Calculated properties

| Compound | Space group | Case | Method | Remark | Result | observed |
|---|---|---|---|---|---|---|
| AlGaIn2O6 | R3 | - | r2SCAN | - | calculated lowest direct bandgap 3.019 eV | - |
| C4SSeTe2Tl8 | R3m | -2% biaxial strain in the (11-20) plane | HSE06 | doubtful: the step to a band edge, which was taken from another method's bands, may not hold here | calculated band-gap energy 0.00 eV | - |
| ZrNbC2 | R-3m | +1.5% uniaxial strain along [0001], other dimensions held | PBE | - | mean NN distance 2.285 Å; minimum first-shell coordination distance d_min of C 2.266 Å; longest C bond length in the first coordination shell 2.340 Å | - |
| ErNiSi4 | Pbam | - | PBE | - | V/N 17.4 Å3/atom | - |
| Na2Ni2CS | P4mm | +2% biaxial strain in the (001) plane | LDA | - | N(E) within ~0.2 eV of E_F 0.431 states/eV per atom | - |
| ordered Ge0.25Si0.75O2 | C2 | -2% biaxial strain in the (001) plane | PBE+D3(BJ) | - | electron effective mass 0.60 mₑ | - |
| AgF3Hg2 | P-3m1 | - | SevenNet-0 (machine-learned potential) | - | elastic stiffness constant C11 41.42 GPa; elastic stiffness constant C12 44.02 GPa; elastic stiffness constant C13 58.96 GPa; elastic stiffness constant C33 144.9 GPa; elastic stiffness constant C44 4.46 GPa | - |
| Cs2MnS2 | Ibam | -1.5% uniaxial strain along [001] | PBEsol | - | net magnetization 1.00 μ_B/atom | - |
| HfLuNO2 | Pmma | - | mBJ | - | electron effective mass 0.52 mₑ | - |
| wurtzite BP | - | +1% biaxial strain in the (0001) plane | PBE | - | lattice parameter along the a axis 3.230 Å; c lattice constant 5.298 Å; theoretical density 2.898 g/cm³; mean NN distance 1.979 Å; minimum first-shell coordination distance d_min of P 1.979 Å; longest P bond length in the first coordination shell 1.988 Å | unstrained BP (F-43m): density 2.971 g/cm³ |
| SeTeW | P3m1 | - | PBE+D3(BJ) | - | theoretical density 9.832 g/cm³; mean NN distance 2.618 Å; lattice parameter along the a axis 3.387 Å; c lattice constant 26.55 Å; average W-site bond length (6 nearest neighbors) 2.632 Å | - |
| C2PrRh3 | P6/mmm | - | PET-OMat-S (machine-learned potential) | - | min. optical phonon freq. at Γ (imag. as negative) -61.31 cm-1 | - |
| FeNi2Pt | Pmma | - | revPBE | - | net magnetization 1.22 μ_B/atom | - |
| CsInS2 | I-42d | - | HSE06@PBE | - | calculated band-gap energy 2.89 eV | - |
| ErFeSi | Pnma | - | PBE | - | V/N 16.3 Å3/atom | - |
| ordered InTe0.5S0.5 | Fmmm | -0.8% uniaxial strain along [001] | PBEsol | - | V/N 27.6 Å3/atom | - |
| Co2CuS4 | Fd-3m | - | PBE | - | lattice parameter along the a axis 9.479 Å; theoretical density 4.830 g/cm³; mean NN distance 2.255 Å; minimum first-shell coordination distance d_min of S 2.253 Å; longest S bond length in the first coordination shell 2.266 Å | a = 9.464 Å (spinel), density 4.84 g/cm³ (carrollite) |
| ordered Ga0.5Al0.5 | C2/m | +1% biaxial strain in the (001) plane | LDA | - | calculated band-gap energy 0.00 eV | - |
| Cd2MgO3 | P3m1 | - | PBE | - | V/N 15.4 Å3/atom | - |
| Al5W | P6322 | - | EAM (force field) | - | V/N 16.9 Å3/atom | - |
| BiIn2Sb | P4mm | -2.4% biaxial strain in the (110) plane | LDA | doubtful | N(E) within ~0.2 eV of E_F 0.301 states/eV per atom; ΔE vs. the undeformed cell 6.578 meV per atom | - |
| O5SnW | Pmma | - | rev-vdW-DF2 | - | longest O bond length in the first coordination shell 2.158 Å | - |
| CGe4Si5 | I-4m2 | -1% biaxial strain in the (001) plane | PBE | - | N(E) within ~0.2 eV of E_F 0.073 states/eV per atom; ΔE vs. the undeformed cell 2.077 meV per atom; average of the two in-plane principal stresses (tension taken as positive) -1.700 GPa | - |
| Li2NbS6Ta | R3 | -1% biaxial strain in the (0001) plane | PBE | - | ΔE vs. the undeformed cell 1.158 meV per atom; average of the two in-plane principal stresses (tension taken as positive) -0.962 GPa | - |